compound, space group, functional, remark, calculated smallest direct gap [eV]
hexagonal BaNiS3, "P6_3/mmc, no. 194", DFT-HSE06, doubtful, 0.626